wurtzite indium bismuthide / r2SCAN (remark: doubtful) / density of states within about 0.2 eV of the Fermi level 0.042 states/eV per atom
barium iron tantalate (Ba2FeTaO6) [#123], at 12 GPa / PBEsol / density of states within about 0.2 eV of the Fermi level 0.261 states/eV per atom / spin polarisation near the Fermi level -39.39 % / largest spin moment on one atom 2.791 μB